Computed values

| Compound | Space group | System | Theory | Remark | Result | observed |
|---|---|---|---|---|---|---|
| SnHfSi2O8 | Pmmm, #47 | - | PBEsol | - | density 6.627 g/cm³; mean distance to the nearest neighbour 1.844 Å; lattice constant a 2.953 Å; lattice constant b 6.305 Å; lattice constant c 6.478 Å; mean distance from the Hf site to its 6 nearest neighbours 2.050 Å | - |
| Y2GaAl2N5 | R3m, #160 | - | PBEsol | - | density 4.589 g/cm³; mean distance to the nearest neighbour 1.973 Å; lattice constant a 3.329 Å; lattice constant c 42.02 Å; mean distance from the Y site to its 4 nearest neighbours 2.187 Å | - |
| hcp In | P63/mmc, #194 | - | PBE | - | density 6.860 g/cm³; mean distance to the nearest neighbour 3.355 Å; lattice constant a 3.446 Å; lattice constant c 5.404 Å; shortest distance from In to another atom 3.355 Å | In (face-centred tetragonal, I4/mmm): density = 7.3 g/cm³ (293 K) |
| HfSiO4 | C2/m, #12 | - | PBE | - | density 6.533 g/cm³; mean distance to the nearest neighbour 1.835 Å; lattice constant a 10.49 Å; lattice constant b 3.781 Å; lattice constant c 7.429 Å; β of the conventional cell 111.0 ° | HfSiO4 (tetragonal, I41/amd): density = 7 g/cm³ (298 K) |
| Ga5AlP6 | P31m, #157 | - | PBEsol | - | density 3.858 g/cm³; mean distance to the nearest neighbour 2.353 Å; lattice constant a 6.644 Å; lattice constant c 6.321 Å; mean distance from the P site to its 4 nearest neighbours 2.356 Å | - |
| KSnF3 | Pm-3m | - | PBEsol | - | density 3.544 g/cm³; mean distance to the nearest neighbour 2.519 Å; lattice constant a 4.652 Å; mean distance from the K site to its 12 nearest neighbours 3.289 Å | - |
| ZrSi2N4 | I-42d, #122 | - | PBE | - | density 4.505 g/cm³; mean distance to the nearest neighbour 1.799 Å; lattice constant a 7.150 Å; lattice constant c 5.866 Å; mean distance from the Zr site to its 4 nearest neighbours 2.135 Å | - |
| B6Sb | R-3m, #166 | - | PBEsol | - | density 4.324 g/cm³; mean distance to the nearest neighbour 1.811 Å; lattice constant a 6.439 Å; lattice constant c 11.98 Å; mean distance from the Sb site to its 3 nearest neighbours 2.164 Å | - |
| Sr2NiMoO6 | Fm-3m | +2% biaxial strain in the (001) plane | PBEsol | - | density 5.788 g/cm³; mean distance to the nearest neighbour 2.090 Å; shortest distance from Sr to its first shell of neighbours 2.770 Å; longest distance from Sr to its first shell of neighbours 2.818 Å; strain normal to the (001) plane -1.529 % | - |
| YIn3N4 | Pm-3m, #221 | - | PBE | - | density 7.484 g/cm³; mean distance to the nearest neighbour 2.385 Å; lattice constant a 4.771 Å; mean distance from the Y site to its 6 nearest neighbours 2.385 Å | - |
| InGa4AlSb6 | R3, #146 | - | PBEsol | - | density 5.385 g/cm³; mean distance to the nearest neighbour 2.660 Å; lattice constant a 7.552 Å; lattice constant c 21.56 Å; mean distance from the Sb site to its 4 nearest neighbours 2.680 Å | - |
| V3PdZn8 | P4/mmm, #123 | - | PBE | not the ground state; doubtful | density 7.585 g/cm³; mean distance to the nearest neighbour 2.706 Å; lattice constant a 3.828 Å; lattice constant c 11.69 Å; mean distance from the Pd site to its 12 nearest neighbours 2.730 Å | - |
| AlWCO | P3m1, #156 | - | PBEsol | - | density 8.582 g/cm³; mean distance to the nearest neighbour 1.913 Å; lattice constant a 2.992 Å; lattice constant c 5.960 Å; mean distance from the O site to its 4 nearest neighbours 1.949 Å | - |
| CoFe | Cmmm, #65 | - | PBEsol | - | density 8.760 g/cm³; mean distance to the nearest neighbour 2.410 Å; lattice constant a 2.778 Å; lattice constant b 3.976 Å; lattice constant c 3.940 Å; shortest distance from Co to another atom 2.410 Å | CoFe (phase not stated): density = 8.3 g/cm³ (Permendur, nominal 50% Co) |
| Si7C | P-43m | - | PBE | - | density 2.461 g/cm³; mean distance to the nearest neighbour 2.142 Å; lattice constant a 5.202 Å; mean distance from the C site to its 4 nearest neighbours 2.024 Å | - |
| Sr2PbTiO6 | P4/mmm | - | PBEsol | - | density 6.518 g/cm³; mean distance to the nearest neighbour 2.149 Å; lattice constant a 5.725 Å; lattice constant c 4.090 Å; shortest distance from Pb to another atom 2.045 Å | - |